Calculated properties

Crystal & Space group & Case & Method & Result \\
\hline
As2 Cu1 O6 & P$\bar{1}$ & under uniaxial strain of -2.4% in the [010] direction & vdW-DF & maximum site-projected spin moment 0.559 Bohr magnetons \\
Cl4 Mo1 O1 Tl1 & C2 & under uniaxial strain of +3% in the [001] direction & r²SCAN & maximum site-projected spin moment 0.853 Bohr magnetons \\
RbCrVCl6 & P-31c & - & HSE & maximum site-projected spin moment 2.866 Bohr magnetons \\
F6 Mn1 Na2 & P$\bar{3}$1m & - & r²SCAN & maximum site-projected spin moment 2.512 Bohr magnetons \\
Al3 Ga1 Mn4 Nb4 Ru4 & P$\bar{4}$3m & - & HSE & maximum site-projected spin moment 1.417 Bohr magnetons \\
BaCoO2 & Cmme & -1.5% biaxial strain in the (010) plane & HSE & maximum site-projected spin moment 2.599 Bohr magnetons \\
C$_8$H$_5$NiS$_5$ & P2$_1$ & at p = 1.5 GPa & DFT-LDA & maximum site-projected spin moment 0.285 Bohr magnetons \\
F1 H1 Ni1 O1 & R3m & spin arrangement: tetrahedral & HSE & maximum site-projected spin moment 1.740 Bohr magnetons; ΔE with respect to the FM-start solution 8.072 meV per Ni atom \\